Calculated properties

Q: What does r2SCAN give for Cu2LiGe (Fm-3m)?
A: The shortest Cu–Ge distance is 2.53 angstrom and the shortest Li–Cu distance is 2.53 angstrom.

Task: estimate the r2SCAN+rVV10 result for RuCo5Te12 (C2/m).
Answer: electronic density of states N(EF) with SO coupling 0.54 per eV per atom

Task: estimate the r2SCAN result for In5Cu2Zr4 (P2/m).
Answer: occupation n_4d per Zr atom 3.2, occupied Zr 4d band center relative to the Fermi level -1.75 eV, occupation n_3d per Cu atom 9.6, occupied Cu 3d band center relative to the Fermi level -3.46 eV, occupation n_5s per In atom 1.1 and occupied In 5s band center relative to the Fermi level -5.85 eV

Task: estimate the r2SCAN+rVV10 result for BaPdBi2 (Cmmm).
Answer: Ba 5d PDOS at EF (states/eV/Ba atom) 0.15, Pd 4d PDOS at EF (states/eV/Pd atom) 0.058, Bi 6s PDOS at EF (states/eV/Bi atom) 0.020 and Bi 6p PDOS at EF (states/eV/Bi atom) 0.18

Task: estimate the r2SCAN result for Au6MnGe (I4/mmm).
Answer: occupation n_4p per Ge atom 2.9 and occupied Ge 4p band center relative to the Fermi level -4.12 eV

Q: What does r2SCAN with spin–orbit coupling give for ZnAs (Pbca)?
A: The hole-band spin splitting is 0.00 meV, the k-linear spin-splitting coefficient of the valence band is 0.00 eV Å, the SOC-induced conduction-band spin splitting is 0.00 meV and the spin-splitting coefficient αCB is 0.00 eV Å.

Q: What does r2SCAN give for WV2 (Fd-3m)?
A: The absorptive part of the interband relative permittivity at 3 eV is 20 and the absorptive part of the interband relative permittivity at 5 eV is 26.

Task: estimate the r2SCAN+rVV10 result for Ni2FrSe3 (R-3m).
Answer: me* in the ab plane 0.32 m₀ and electron m* (∥ c) 1.1 m₀